Compound	Symmetry	Case	Method	Distance between Sn and its nearest neighbor Te in the +2 charge state [Å]	off-centre displacement of the Sn atom at charge +2 [Å]	Distance between Sn and its nearest neighbor Te in the 0 charge state [Å]	off-centre displacement of the Sn atom at charge 0 [Å]
Mg3CdTe4	P-43m	Sn(Mg), chemically ordered alloy	HSE06	2.77	0.01	3.05	0.04